DFT-PBEsol predicts that Hf2Nb5 [R-3m] has a lowest optical phonon at the zone centre (negative if imaginary) of 29.09 cm⁻¹. DFT (r2SCAN) predicts that CrNb5 [Cmmm] (remark: without LO-TO splitting) has a top optical phonon of 243 cm⁻¹. r2SCAN+rVV10 predicts that RhIrMo2 [I4/mmm] has a volume of 14.5 Å³ per atom. DFT (LDA) predicts that SnZnO2 [P63mc] has a calculated smallest direct gap of 0.606 eV.